Formula  Space group  Case  Theory  Remark  Result
lone copper adatom on a pseudomorphic Ru monolayer film on Ta(110)  -  -  PBEsol  not checked against measurements; the clean slab's structure differs between functionals; the added element's arrangement is assumed  surface migration energy by the hopping mechanism, easiest direction 0.633 eV
gas-phase dissociative ionization e⁻ + SiMe2(NHMe) → SiMe(NHMe)⁺ + CH3 + 2 e⁻  -  -  r2SCAN-D4//ωB97X-D3(BJ)  not checked against measurements  thermochemical onset at 0 K 9.58 eV
O-site N at the (011) head-to-tail 90° domain boundary in ferroelectric Pca21 HfO₂  -  a twin that exchanges b and c, by the operation (a,c,b), charge -1, defect at (0.25, 0.75, 0.75) of the non-polar parent's cell, 3-fold O site, one defect per 74 Å² of wall, wall moving with oxygen staying in its cation tetrahedron  HSE06 on r2SCAN+rVV10 geometries  not checked against measurements; the periodic cell distorts the wall's potential step; the wall slides freely from some places; uncorrected for its images' field, which can attract the wall  highest overall energy barrier for domain-wall motion past the defect in the easier direction 0.205 eV; highest overall energy barrier for domain-wall motion past the defect in the harder direction 0.241 eV
5-layer stack of BN in Ab Ca Ac Ba Ab stacking  -  bottom-up stacking notation, uppercase anions  r2SCAN+rVV10  -  a (constrained to the monolayer lattice constant a_ML) 2.498 Å
CH₃CHCHCCH on Al/Ir-terminated IrAl(110)  -  -  RPBE//rev-vdW-DF2  the same calculation in rev-vdW-DF2 missed its lab check on binding energies  harmonic Gibbs free energy of adsorption at 10 Pa and 200 °C 0.01 eV; harmonic Gibbs free energy of adsorption at 10 Pa and 300 °C 0.33 eV; harmonic Gibbs free energy of adsorption at 10 Pa and 400 °C 0.65 eV
hydroxylated m-HfO₂(1̄11) with terminal and bridging OH coverages of 2.3 and 2.3 nm⁻²  -  surface Hf atom (bonded to 6 O, and to O of the adsorbate; 1.8 Å below the adsorbate-free surface's top heavy atom) beside intact adsorbed BuPO3H2, adsorption density 0.76 nm⁻²  r2SCAN+rVV10  at best metastable, as a reacted form is lower  Hf-O bond length (min) 2.10 Å; longest Hf-O bond distance 2.25 Å; Hf–O bond length to the adsorbate 2.11 Å
amorphous Si3N4 with 4.3 F and 4.3 NH per nm²  -  band of the N-H stretch of NH bonded to two Si (3 modes per cell), computational cell 1.2 nm² in area  r2SCAN+rVV10  such values missed their lab check in r2SCAN+rVV10; one small patch, and a learned potential made the glass  position of the band's lowest-lying mode in the harmonic approximation 3534 cm^-1; upper end of the band's harmonic frequency range 3588 cm^-1; harmonic wavenumber ν̃ probed by a surface-normal electric field 3564 cm^-1; harmonic frequency for in-plane polarization 3543 cm^-1
zinc-blende Ge₀.₅Si₀.₅  -  substitutional boron impurity at the germanium site (BGe)  HSE06  -  nearest-neighbour distance d_NN of B (neighbour: Si), charge -1 2.10 Å; off-centre displacement of the B atom at charge -1 0.03 Å
ML MoS₂  -  one impact of a neutral 35 eV Ar atom, perpendicular incidence, nominal impact point 0.1 Å from the midpoint of the top layer's widest interatomic gap, incidence axis 1.73 and 1.87 Å from S atoms in that layer, T_s = 0 K, depth zero at the host's topmost atom and increasing into the bulk  r2SCAN molecular dynamics  one trajectory, not a mean  kinetic energy (KE) of the substrate atoms at a simulation time of 37.4 fs 5.56 eV; kinetic energy (KE) of the substrate atoms at a simulation time of 70.7 fs 10.70 eV; kinetic energy (KE) of the substrate atoms at a simulation time of 159.7 fs 6.11 eV; kinetic energy (KE) of the substrate atoms at a simulation time of 198 fs 11.14 eV; kinetic energy (KE) of the substrate atoms at a simulation time of 217.9 fs 10.76 eV; kinetic energy (KE) of the substrate atoms at a simulation time of 259.9 fs 10.57 eV
fluorinated (1̄11) surface of monoclinic ZrO₂ with 18.0 F atoms per nm²  -  reaction Zr* + 4 F* + 2 HCOOH(g) → Zr vacancy + ZrF2(HCOO)2(g) + 2 HF(g) at a top Zr atom (originally bonded to already come out onto the surface, 6.4 Å from its site, and has 6 F), after surface restructuring, in a cell of 1.33 nm²  ωB97M-V//r2SCAN+rVV10  r2SCAN+rVV10 missed its lab check on which materials etch; the surface has many rebuilt forms, and lower ones may exist; the surface is metastable, as it has a lower form  overall ΔE per removed atom 2.87 eV
gas-phase dissociative ionization e⁻ + Co(EtCp)H → Co(EtCp)⁺ + H + 2 e⁻  -  -  PBE0-D3(BJ)//ωB97X-D3(BJ)  not checked against measurements  thermochemical onset at 0 K 9.40 eV
rutile magnesium fluoride  P4₂/mnm, #136  substitutional lanthanum impurity at the magnesium site (LaMg)  r2SCAN  -  net atomic charge of La from Bader analysis, defect charge state +1 2.37 e